{"compound": "4H-SiC", "space_group": "P63mc", "system": "Al on Si's site next to C on Si's site, 4H polytype, charge 0, spin 1/2, on the quasi-cubic site of Si and the quasi-cubic site of Si, about C1 symmetry, nucleus: C with 4 C at 1.59 to 1.68 Å, part of the defect, 1.59 Å from the atom with the most spin", "method": "PBEsol on HSE06 geometries", "isotropic ¹³C hyperfine coupling constant [MHz]": -9.09, "¹³C anisotropic hyperfine parameter b (A∥ = a + 2b) [MHz]": 1.07, "site spin magnetisation (Voronoi-cell integration) [electrons]": 0.004}
{"compound": "C", "space_group": "Fd-3m, #227", "system": "substitutional Sc dopant, charge 0, spin 1/2, about Cs symmetry, nucleus: C with 4 C at 1.52 to 1.55 Å, 2.23 Å from the atom with the most spin, mean of 2 alike", "method": "r2SCAN on HSE06 geometries", "remark": "in a test radical the isotropic part was over 25% off the all-electron value", "isotropic ¹³C hyperfine coupling constant [MHz]": 31.1, "¹³C anisotropic hyperfine parameter b (A∥ = a + 2b) [MHz]": 3.85}